First-principles data

CaTiVCoCu (space group Imm2); r2SCAN meta-GGA; theoretical energy band gap 0.00 eV
BaCoN (space group Pnma); r2SCAN meta-GGA; theoretical energy band gap 0.20 eV
MnTc₃O₈ (space group C2/m); r2SCAN meta-GGA; theoretical energy band gap 0.00 eV
PdHfO4 (space group P2/m); r2SCAN meta-GGA; theoretical energy band gap 0.25 eV
CaGa₂Te₄ (space group I422); r2SCAN meta-GGA; theoretical energy band gap 0.51 eV
FrMoO3F (space group P4bm); r2SCAN+rVV10; theoretical energy band gap 2.10 eV
Zr₃MoN₅ (space group P2₁/m); HSE06 hybrid DFT; theoretical energy band gap 0.70 eV
Na₃TmSb₂ (space group Ia-3); HSE06 hybrid DFT (remark: 4f levels left out); theoretical energy band gap 1.95 eV
B2 strontium oxide; DD-r2SCANH with spin-orbit coupling; theoretical energy band gap 5.37 eV [expt.: SrO (phase not stated): band gap = 5.7 eV (indirect, approximate)]
Au2HfS3 (space group P1); r2SCAN+rVV10; theoretical energy band gap 0.00 eV
NaLiGa₂Te₄ (space group I-4); DD-RSH-CAM with spin-orbit coupling; theoretical energy band gap 2.76 eV
La₂NiN₂ (space group I4/mmm); r2SCAN meta-GGA; theoretical energy band gap 0.00 eV
FeVO3 (space group R-3); HSE06 hybrid DFT; theoretical energy band gap 1.65 eV
Tl₂HgCd₃Te₅ (space group Pm); DD-RSH-CAM with spin-orbit coupling; theoretical energy band gap 1.14 eV
Mn₆WO₁₂ (space group R-3); HSE06 hybrid DFT; theoretical energy band gap 2.34 eV
Lu₂MgTaO₅N (space group P2₁); DD-r2SCANH with spin-orbit coupling; theoretical energy band gap 5.47 eV